Relaxed structures from a DFT study of SiH(NMe2)3 adsorbed on bare bixbyite In2O3(111)

They can include metastable forms and reference structures, such as a clean host or a free molecule. Learned potentials proposed many of the starting structures, and made any amorphous part.

A slab (C6H19In48N3O72Si), relaxed in r2SCAN+rVV10 with the first 40 atoms held:
149
Lattice="14.3236 0 0 -7.1618 12.4046 0 0 0 29" pbc="T T F"
O -0.072 6.263 5
O 1.769 9.211 5
O -1.705 9.331 5
O 3.417 6.011 5.369
O -3.668 6.436 5.37
O 0.243 12.359 5.369
O 10.505 0.03 5.508
O 8.788 2.981 5.468
O 1.933 3.287 5.507
O 5.347 3.3 5.468
O 7.343 6.12 5.468
O 9.039 9.083 5.508
In -0.003 8.268 5.784
In 6.966 1.944 5.857
In 9.152 5.06 5.857
In 5.36 5.396 5.857
In -1.804 5.543 5.966
In 3.259 8.071 5.965
In -1.462 11.191 5.966
In 10.611 2.016 6.104
In 3.6 2.203 6.105
In 1.517 5.307 6.093
In 7.268 8.181 6.105
In -3.327 8.433 6.094
In 1.802 11.065 6.093
In 0.326 2.225 6.333
In -5.4 11.005 6.333
In 5.066 11.575 6.333
O 1.904 0.682 6.372
O 12.775 1.308 6.37
O 6.798 10.41 6.373
O 5.116 0.781 6.595
O 11.085 4.04 6.595
O 5.277 7.579 6.595
O -0.346 4.232 6.854
O 3.665 9.989 6.854
O -3.326 10.585 6.854
O 1.596 7.308 7.069
O -1.633 7.364 7.07
O 0.03 10.133 7.069
O 7.217 2.203 7.956
O 5.449 5.055 7.958
O 8.798 5.155 7.95
O 10.517 1.813 8.235
O 3.477 2.383 8.235
O 7.484 8.205 8.235
O 1.935 4.862 8.368
O -3.919 8.293 8.361
O 1.974 11.641 8.37
O 0.308 1.987 8.467
O -5.598 11.135 8.47
O 5.278 11.682 8.471
In 10.528 3.985 8.743
In 2.046 0.824 8.816
In 5.359 1.281 8.765
In 12.581 1.363 8.828
In 5.599 7.128 8.753
In 6.849 10.221 8.828
In 0 4.131 8.97
In 7.156 4.136 8.964
In -3.574 10.326 8.98
In 3.573 10.335 8.971
In 1.743 6.906 9.108
In -2.047 7.454 9.123
In 0.295 10.466 9.137
In 8.709 1.142 9.194
In 3.793 4.278 9.19
In 8.968 6.977 9.178
O -0.301 6.274 9.464
O 1.892 8.982 9.469
O -1.58 9.54 9.492
O -1.935 3.403 9.585
O 5.182 9.032 9.584
O -3.263 12.374 9.563
O 6.841 0.092 9.749
O 10.842 5.873 9.691
O 3.801 6.454 9.717
O 5.513 3.12 9.987
O 8.867 3.235 9.976
O 7.095 6.07 9.986
O 1.631 0.916 10.874
O 12.741 0.969 10.882
O 7.122 10.552 10.883
O 0.342 4.032 11.096
O -3.836 10.072 11.104
O 3.496 10.683 11.099
O 9.077 0.72 11.332
O 9.192 7.483 11.34
O 3.24 4.229 11.354
O -1.933 7.555 11.491
O 0.364 10.263 11.478
In -0.335 6.038 11.59
O 1.538 6.959 11.609
In 2.092 9.093 11.6
In -1.746 9.655 11.668
In 10.719 6.056 11.807
In 3.711 6.254 11.842
In -3.838 12.25 11.808
In 7.115 0.067 11.925
In -1.515 2.968 11.861
In 5.355 9.612 11.852
In 11.071 0.209 11.958
In 1.807 2.731 11.988
In 8.623 9.487 11.965
In 8.976 2.89 12.064
In 5.178 3.209 12.083
In 7.355 6.332 12.081
In 0.004 0.004 12.168
O -1.908 11.638 12.372
O 7.001 2.187 12.497
O -1.933 4.989 12.463
O 8.982 4.98 12.492
O 5.535 5.296 12.493
O 3.818 8.239 12.454
O 3.667 1.843 12.608
O 10.914 2.268 12.604
O 6.921 8.325 12.592
O 0.076 2.009 12.963
O -5.45 11.349 12.951
O 5.382 11.471 12.96
H 1.393 9.474 13.839
H -1.796 7.288 14
H -0.046 7.528 14.12
H 2.529 11.617 14.142
H -3.303 9.153 14.192
N -1.204 9.31 14.173
N 0.411 11.863 14.243
H 9.128 0.898 14.26
C -1.017 7.875 14.489
H -2.701 10.785 14.46
Si 0.303 10.123 14.609
C 1.788 12.281 14.602
H 5.601 0.099 14.674
C -2.52 9.739 14.689
H 6.828 1.35 14.781
C 6.617 0.303 15.006
H -1.053 7.689 15.568
H 2.697 9.2 15.703
H 1.949 12.251 15.686
H -2.622 9.556 15.764
H 6.717 0.139 16.085
N 0.743 9.792 16.223
C 2.082 9.361 16.59
H -1.104 10.35 17.066
H 2.044 8.418 17.151
H 2.585 10.106 17.219
C -0.125 9.98 17.37
H -0.271 9.038 17.915
H 0.299 10.707 18.074

A slab (C6H19In48N3O72Si), relaxed in r2SCAN+rVV10 with the first 40 atoms held:
149
Lattice="14.3236 0 0 -7.1618 12.4046 0 0 0 29" pbc="T T F"
O -0.072 6.263 5
O 1.769 9.211 5
O -1.705 9.331 5
O 3.417 6.011 5.369
O -3.668 6.436 5.37
O 0.243 12.359 5.369
O 10.505 0.03 5.508
O 8.788 2.981 5.468
O 1.933 3.287 5.507
O 5.347 3.3 5.468
O 7.343 6.12 5.468
O 9.039 9.083 5.508
In -0.003 8.268 5.784
In 6.966 1.944 5.857
In 9.152 5.06 5.857
In 5.36 5.396 5.857
In -1.804 5.543 5.966
In 3.259 8.071 5.965
In -1.462 11.191 5.966
In 10.611 2.016 6.104
In 3.6 2.203 6.105
In 1.517 5.307 6.093
In 7.268 8.181 6.105
In -3.327 8.433 6.094
In 1.802 11.065 6.093
In 0.326 2.225 6.333
In -5.4 11.005 6.333
In 5.066 11.575 6.333
O 1.904 0.682 6.372
O 12.775 1.308 6.37
O 6.798 10.41 6.373
O 5.116 0.781 6.595
O 11.085 4.04 6.595
O 5.277 7.579 6.595
O -0.346 4.232 6.854
O 3.665 9.989 6.854
O -3.326 10.585 6.854
O 1.596 7.308 7.069
O -1.633 7.364 7.07
O 0.03 10.133 7.069
O 8.792 5.151 7.945
O 7.218 2.187 7.962
O 5.452 5.057 7.954
O 10.519 1.807 8.232
O 3.474 2.375 8.236
O 7.487 8.207 8.233
O 1.938 4.859 8.359
O -3.913 8.298 8.367
O 1.962 11.643 8.374
O 0.31 1.982 8.466
O -5.589 11.137 8.473
O 5.278 11.682 8.47
In 10.528 3.979 8.74
In 2.05 0.823 8.822
In 5.361 1.284 8.771
In 12.582 1.362 8.831
In 5.601 7.129 8.753
In 6.85 10.222 8.823
In 0.002 4.125 8.966
In 7.158 4.135 8.963
In -3.567 10.332 8.981
In 3.572 10.34 8.97
In 1.74 6.905 9.107
In -2.045 7.439 9.123
In 0.286 10.464 9.14
In 8.714 1.143 9.199
In 3.792 4.281 9.181
In 8.97 6.974 9.173
O -0.294 6.26 9.453
O 1.88 8.991 9.465
O -1.58 9.54 9.507
O -1.933 3.4 9.583
O 5.18 9.034 9.582
O -3.245 12.378 9.598
O 10.831 5.863 9.681
O 3.799 6.458 9.712
O 6.832 0.081 9.788
O 5.504 3.131 9.968
O 8.871 3.232 9.973
O 7.099 6.071 9.982
O 1.628 0.913 10.874
O 12.739 0.968 10.884
O 7.127 10.554 10.874
O 0.348 4.024 11.089
O -3.815 10.115 11.114
O 3.492 10.687 11.094
O 9.1 0.723 11.329
O 9.206 7.496 11.327
O 3.239 4.236 11.352
O -1.935 7.502 11.438
O 0.337 10.237 11.535
In -0.329 6.024 11.586
O 1.538 6.959 11.588
In 2.087 9.097 11.588
In -1.773 9.604 11.681
In 10.729 6.048 11.803
In 3.707 6.262 11.839
In 5.353 9.612 11.848
In -3.843 12.259 11.829
In 7.152 0.09 11.937
In -1.511 2.963 11.866
In 8.625 9.486 11.949
In 11.077 0.207 11.975
In 1.81 2.732 11.983
In 8.987 2.9 12.067
In 5.178 3.232 12.063
In 7.361 6.338 12.076
In 0.003 0.005 12.164
O 6.997 2.221 12.419
O 3.805 8.248 12.447
O -1.925 4.976 12.466
O 8.987 4.991 12.483
O 5.533 5.312 12.48
O 3.679 1.841 12.572
O 10.917 2.269 12.609
O 6.922 8.328 12.577
O -1.885 11.639 12.563
O -5.455 11.346 12.946
O 0.083 2.007 12.96
O 5.392 11.465 12.954
H -3.638 8.306 13.897
H 2.221 11.573 13.945
N -1.885 9.494 13.957
H -3.946 10.066 14.047
H 1.214 10.117 13.982
H -1.452 7.445 14.082
H -0.033 8.493 14.246
N 0.151 11.943 14.172
C -3.293 9.244 14.355
C 1.342 11.11 14.411
C -1.088 8.387 14.506
Si -1.569 11.272 14.459
H -2.694 12.219 14.623
H 8.391 1.259 14.763
H 6.635 1.444 14.812
C 7.452 0.754 15.011
H -3.369 9.142 15.443
H 1.568 11.008 15.474
H -1.184 8.324 15.592
H 7.462 0.489 16.072
N -1.492 11.012 16.223
H 0.205 9.76 16.387
H -3.181 12.222 16.556
C -0.477 10.34 17.004
C -2.4 11.707 17.114
H 0.13 11.049 17.593
H 5.287 0.049 17.732
H -0.929 9.646 17.73
H -2.886 11.005 17.807

A slab (C6H19In48N3O72Si), relaxed in r2SCAN+rVV10 with the first 40 atoms held:
149
Lattice="14.3236 0 0 -7.1618 12.4046 0 0 0 29" pbc="T T F"
O -0.072 6.263 5
O 1.769 9.211 5
O -1.705 9.331 5
O 3.417 6.011 5.369
O -3.668 6.436 5.37
O 0.243 12.359 5.369
O 10.505 0.03 5.508
O 8.788 2.981 5.468
O 1.933 3.287 5.507
O 5.347 3.3 5.468
O 7.343 6.12 5.468
O 9.039 9.083 5.508
In -0.003 8.268 5.784
In 6.966 1.944 5.857
In 9.152 5.06 5.857
In 5.36 5.396 5.857
In -1.804 5.543 5.966
In 3.259 8.071 5.965
In -1.462 11.191 5.966
In 10.611 2.016 6.104
In 3.6 2.203 6.105
In 1.517 5.307 6.093
In 7.268 8.181 6.105
In -3.327 8.433 6.094
In 1.802 11.065 6.093
In 0.326 2.225 6.333
In -5.4 11.005 6.333
In 5.066 11.575 6.333
O 1.904 0.682 6.372
O 12.775 1.308 6.37
O 6.798 10.41 6.373
O 5.116 0.781 6.595
O 11.085 4.04 6.595
O 5.277 7.579 6.595
O -0.346 4.232 6.854
O 3.665 9.989 6.854
O -3.326 10.585 6.854
O 1.596 7.308 7.069
O -1.633 7.364 7.07
O 0.03 10.133 7.069
O 5.466 5.048 7.95
O 7.223 2.195 7.955
O 8.811 5.159 7.956
O 10.518 1.814 8.235
O 3.474 2.38 8.232
O 7.49 8.205 8.234
O 1.927 4.873 8.369
O -3.922 8.289 8.358
O 1.977 11.636 8.373
O 0.31 1.989 8.467
O -5.605 11.142 8.466
O 5.268 11.679 8.473
In 10.534 3.989 8.749
In 5.61 7.126 8.745
In 2.046 0.826 8.822
In 5.361 1.275 8.764
In 12.582 1.361 8.821
In 6.844 10.223 8.821
In 0.001 4.137 8.972
In 7.163 4.133 8.961
In -3.593 10.331 8.963
In 3.559 10.316 8.99
In 1.741 6.926 9.126
In -2.052 7.443 9.111
In 0.308 10.454 9.143
In 8.71 1.136 9.193
In 3.794 4.276 9.165
In 8.971 6.976 9.189
O -0.315 6.282 9.479
O 1.886 8.991 9.533
O -1.59 9.528 9.455
O -1.931 3.401 9.582
O 5.186 9.031 9.574
O -3.26 12.373 9.568
O 10.855 5.882 9.714
O 3.812 6.442 9.677
O 6.836 0.082 9.752
O 5.517 3.115 9.973
O 8.871 3.233 9.973
O 7.102 6.069 9.988
O 1.631 0.91 10.878
O 12.749 0.964 10.875
O 7.125 10.546 10.879
O 0.347 4.035 11.096
O -3.861 10.084 11.077
O 3.488 10.67 11.126
O 9.073 0.713 11.331
O 3.248 4.213 11.329
O 9.204 7.484 11.348
O 0.325 10.274 11.484
In -0.32 6.049 11.605
O 1.562 6.946 11.572
O -1.905 7.593 11.593
In -1.784 9.682 11.584
In 2.073 9.108 11.735
In 10.734 6.073 11.839
In 3.737 6.23 11.792
In 5.366 9.601 11.828
In -3.844 12.248 11.831
In 7.108 0.051 11.927
In 11.076 0.205 11.938
In -1.508 2.97 11.853
In 1.808 2.729 11.98
In 8.621 9.483 11.977
In 8.981 2.886 12.056
In 5.182 3.197 12.066
In 7.364 6.325 12.085
In 0.002 0.001 12.168
O 3.882 8.187 12.389
O -1.919 11.602 12.41
O 7.001 2.171 12.48
O -1.92 4.991 12.457
O 8.992 4.976 12.493
O 5.55 5.273 12.482
O 3.669 1.84 12.604
O 10.922 2.267 12.584
O 6.931 8.318 12.601
O 0.077 2.008 12.959
O -5.458 11.345 12.953
O 5.381 11.463 12.96
H -0.854 9.683 13.961
H 2.579 12.182 14.142
H 2.103 7.22 14.154
H 0.374 7.613 14.183
N 1.697 9.288 14.189
H 8.841 1.292 14.315
H 3.476 10.476 14.4
N 0.478 11.976 14.358
H 6.514 1.331 14.597
C 1.356 7.892 14.575
C 8.907 0.256 14.653
H 3.672 8.769 14.688
Si 0.287 10.256 14.699
C 2.995 9.607 14.845
H -1.587 12.251 14.766
C 6.525 0.32 15.007
H 9.141 0.279 15.723
H 1.34 7.778 15.664
H -1.679 8.664 15.861
H 2.867 9.767 15.923
H 6.661 0.361 16.092
N -0.12 9.992 16.334
C -1.16 9.06 16.734
H 1.332 11.284 17.143
H -0.747 8.213 17.298
H -1.902 9.559 17.369
C 0.566 10.581 17.468
H 1.057 9.815 18.083
H -0.137 11.123 18.113

A slab (C6H19In48N3O72Si), relaxed in r2SCAN+rVV10 with the first 40 atoms held:
149
Lattice="14.3236 0 0 -7.1618 12.4046 0 0 0 29" pbc="T T F"
O -0.072 6.263 5
O 1.769 9.211 5
O -1.705 9.331 5
O 3.417 6.011 5.369
O -3.668 6.436 5.37
O 0.243 12.359 5.369
O 10.505 0.03 5.508
O 8.788 2.981 5.468
O 1.933 3.287 5.507
O 5.347 3.3 5.468
O 7.343 6.12 5.468
O 9.039 9.083 5.508
In -0.003 8.268 5.784
In 6.966 1.944 5.857
In 9.152 5.06 5.857
In 5.36 5.396 5.857
In -1.804 5.543 5.966
In 3.259 8.071 5.965
In -1.462 11.191 5.966
In 10.611 2.016 6.104
In 3.6 2.203 6.105
In 1.517 5.307 6.093
In 7.268 8.181 6.105
In -3.327 8.433 6.094
In 1.802 11.065 6.093
In 0.326 2.225 6.333
In -5.4 11.005 6.333
In 5.066 11.575 6.333
O 1.904 0.682 6.372
O 12.775 1.308 6.37
O 6.798 10.41 6.373
O 5.116 0.781 6.595
O 11.085 4.04 6.595
O 5.277 7.579 6.595
O -0.346 4.232 6.854
O 3.665 9.989 6.854
O -3.326 10.585 6.854
O 1.596 7.308 7.069
O -1.633 7.364 7.07
O 0.03 10.133 7.069
O 7.219 2.197 7.958
O 5.451 5.055 7.958
O 8.797 5.15 7.951
O 10.517 1.81 8.236
O 3.477 2.383 8.234
O 7.486 8.204 8.234
O 1.935 4.86 8.365
O -3.917 8.294 8.363
O 1.971 11.642 8.373
O 0.307 1.987 8.466
O -5.596 11.137 8.47
O 5.28 11.683 8.469
In 10.527 3.981 8.745
In 2.046 0.825 8.815
In 5.361 1.281 8.767
In 12.581 1.364 8.829
In 5.601 7.127 8.753
In 6.85 10.221 8.825
In -0.001 4.13 8.97
In 7.157 4.133 8.967
In -3.572 10.328 8.98
In 3.576 10.34 8.967
In 1.741 6.903 9.107
In -2.046 7.452 9.127
In 0.289 10.463 9.138
In 8.711 1.14 9.201
In 3.793 4.279 9.186
In 8.97 6.974 9.178
O -0.3 6.271 9.462
O 1.888 8.986 9.457
O -1.581 9.541 9.503
O -1.935 3.402 9.585
O 5.183 9.033 9.582
O -3.26 12.378 9.566
O 10.84 5.869 9.691
O 3.801 6.458 9.714
O 6.844 0.084 9.758
O 5.51 3.121 9.983
O 8.868 3.226 9.983
O 7.097 6.069 9.985
O 1.629 0.921 10.872
O 12.739 0.971 10.883
O 7.122 10.557 10.879
O 0.341 4.033 11.095
O -3.838 10.088 11.101
O 3.5 10.687 11.09
O 3.239 4.235 11.349
O 9.197 7.485 11.338
O 9.078 0.711 11.352
O -1.933 7.539 11.484
O 0.356 10.234 11.52
In -0.334 6.038 11.591
O 1.541 6.958 11.598
In 2.096 9.091 11.577
In -1.768 9.65 11.685
In 10.725 6.053 11.809
In 3.711 6.258 11.84
In 5.354 9.614 11.849
In -3.84 12.266 11.806
In 7.121 0.068 11.931
In -1.516 2.969 11.865
In 11.076 0.21 11.966
In 1.804 2.738 11.987
In 8.621 9.488 11.953
In 8.972 2.889 12.076
In 5.174 3.214 12.079
In 7.358 6.333 12.079
In 0.006 0.007 12.167
O -1.905 11.666 12.383
O 6.991 2.191 12.477
O -1.929 4.986 12.472
O 8.984 4.982 12.492
O 5.534 5.301 12.488
O 3.809 8.246 12.452
O 3.658 1.854 12.607
O 10.912 2.268 12.608
O 6.92 8.327 12.583
O -5.448 11.35 12.949
O 0.075 2.01 12.962
O 5.388 11.469 12.958
H 2.328 11.328 13.765
H -3.525 8.4 13.917
H 1.308 9.904 14.004
H -1.442 7.407 14.053
N -1.72 9.488 14.067
H -3.755 10.162 14.096
N 0.31 11.762 14.241
H 0.053 8.327 14.263
C -3.156 9.305 14.417
C 1.508 10.914 14.361
C -1.003 8.286 14.534
H 8.64 1.071 14.639
Si -1.257 11.076 14.818
H -2.327 12.072 14.774
H 6.906 1.305 14.87
C 7.725 0.602 15.012
H 1.865 10.852 15.393
H -3.285 9.168 15.497
H -1.092 8.157 15.617
H 7.859 0.385 16.078
H 0.544 9.479 16.499
N -1.115 10.787 16.516
H -2.74 12.052 16.946
C -0.076 10.039 17.197
C -1.963 11.491 17.464
H 0.585 10.7 17.777
H -0.51 9.318 17.903
H -2.452 10.785 18.147
H -1.382 12.195 18.076

A slab (C6H19In48N3O72Si), relaxed in r2SCAN+rVV10 with the first 40 atoms held:
149
Lattice="14.3236 0 0 -7.1618 12.4046 0 0 0 29" pbc="T T F"
O -0.072 6.263 5
O 1.769 9.211 5
O -1.705 9.331 5
O 3.417 6.011 5.369
O -3.668 6.436 5.37
O 0.243 12.359 5.369
O 10.505 0.03 5.508
O 8.788 2.981 5.468
O 1.933 3.287 5.507
O 5.347 3.3 5.468
O 7.343 6.12 5.468
O 9.039 9.083 5.508
In -0.003 8.268 5.784
In 6.966 1.944 5.857
In 9.152 5.06 5.857
In 5.36 5.396 5.857
In -1.804 5.543 5.966
In 3.259 8.071 5.965
In -1.462 11.191 5.966
In 10.611 2.016 6.104
In 3.6 2.203 6.105
In 1.517 5.307 6.093
In 7.268 8.181 6.105
In -3.327 8.433 6.094
In 1.802 11.065 6.093
In 0.326 2.225 6.333
In -5.4 11.005 6.333
In 5.066 11.575 6.333
O 1.904 0.682 6.372
O 12.775 1.308 6.37
O 6.798 10.41 6.373
O 5.116 0.781 6.595
O 11.085 4.04 6.595
O 5.277 7.579 6.595
O -0.346 4.232 6.854
O 3.665 9.989 6.854
O -3.326 10.585 6.854
O 1.596 7.308 7.069
O -1.633 7.364 7.07
O 0.03 10.133 7.069
O 7.216 2.203 7.963
O 5.452 5.045 7.961
O 8.805 5.167 7.965
O 3.47 2.386 8.242
O 7.484 8.198 8.243
O 10.523 1.816 8.251
O 1.927 4.865 8.396
O -3.908 8.294 8.387
O 1.98 11.642 8.403
O 0.289 1.979 8.49
O -5.598 11.14 8.491
O 5.281 11.675 8.493
In 5.343 1.288 8.749
In 10.521 4 8.738
In 5.599 7.108 8.733
In 2.051 0.828 8.785
In 12.569 1.341 8.833
In 6.851 10.203 8.768
In 0.004 4.132 8.972
In 7.158 4.139 8.968
In -3.569 10.333 8.975
In 3.572 10.35 8.979
In 1.745 6.918 9.113
In -2.042 7.428 9.116
In 0.295 10.456 9.114
In 8.698 1.158 9.172
In 3.807 4.287 9.175
In 8.974 6.976 9.194
O -0.301 6.259 9.533
O 1.893 9.012 9.527
O -1.563 9.515 9.517
O -1.939 3.377 9.596
O 5.167 9.021 9.561
O -3.273 12.386 9.611
O 6.806 0.056 9.716
O 10.864 5.871 9.743
O 3.802 6.472 9.729
O 5.522 3.107 10.004
O 8.864 3.241 9.99
O 7.088 6.072 10.002
O 1.606 0.963 10.866
O 7.076 10.512 10.87
O 12.692 0.917 10.985
O -3.84 10.098 11.11
O 0.301 3.953 11.159
O 3.612 10.7 11.192
O 8.991 0.732 11.323
O 3.263 4.241 11.325
O 9.187 7.491 11.353
O 1.559 6.95 11.644
O -1.909 7.577 11.645
In 2.076 9.096 11.65
O 0.369 10.286 11.629
In -0.322 6.053 11.668
In 5.365 9.466 11.724
In -1.759 9.656 11.651
In 7.017 0.097 11.842
In -1.632 3.021 11.754
In -3.813 12.246 11.844
In 1.875 2.773 11.916
In 10.726 6.092 11.872
In 3.707 6.255 11.858
In 10.91 0.234 12.03
In 8.64 9.471 11.978
In -7.11 12.359 11.954
In 8.902 2.922 12.077
In 5.183 3.221 12.1
In 7.354 6.311 12.095
O 6.962 2.146 12.544
O -1.929 4.979 12.499
O 8.98 4.992 12.538
O 5.523 5.3 12.529
O 3.814 8.248 12.49
O -1.896 11.584 12.487
O 3.644 1.844 12.611
O 10.872 2.316 12.583
O 6.922 8.321 12.602
O -5.492 11.376 12.916
O 0.062 1.961 13.015
O 5.611 11.414 13.214
H -0.117 1.74 13.943
H 1.698 10.859 13.895
H 3.266 10.007 13.989
N 3.346 12.115 14.327
C 2.66 10.808 14.42
H 6.051 9.081 14.533
H 8.646 0.63 14.668
H 11.814 2.433 14.663
Si 5.106 11.833 14.703
H 10.029 1.708 14.834
C 9.677 0.701 15.03
N 13.004 0.836 15.381
C 12.458 2.185 15.507
H -1.048 2.914 15.511
C 5.631 9.191 15.532
H 2.46 10.544 15.465
H 4.754 8.533 15.608
N 5.297 10.571 15.824
H 0.611 1.379 16.039
H 9.661 0.518 16.111
H -6.897 12.053 16.115
H 6.382 8.829 16.246
C -0.166 0.638 16.261
H 11.902 2.321 16.444
C 4.877 10.773 17.196
H 13.885 0.751 17.318
H 4.002 10.158 17.447
H 4.617 11.819 17.375
H 5.678 10.502 17.897
